Within r²SCAN+U, orthorhombic Mg1 O6 V2 [Pbca] (element: V) is found to have a field gradient Vzz at V of -4.54 10²¹ V/m², an asymmetry η of the gradient at V of 0.27, a quadrupole coupling of ⁵¹V of 5.71 MHz and a frequency of ⁵¹V's highest NQR line of 1.21 MHz.